| crystal | system | functional | remark | electron Schottky barrier shift (positive if the effective work function rises) [eV] |
|---|---|---|---|---|
| H interstitial in an Ru(0001)/amorphous HfO₂/Ru(0001) stack | 4.2 Å from the electrode's outer plane at interface 1, in the amorphous HfO2, 10.5×10¹³ per cm² | r²SCAN | one site in one model; only its sign was checked against measurements | -0.32 |
| Cl interstitial in an Ru(0001)/amorphous Al₂O₃/Ru(0001) stack | 2.0 Å from the electrode's outer plane at interface 1, 10.5×10¹³ per cm² | GGA-PBEsol | one site in one model; only its sign was checked against measurements | -0.03 |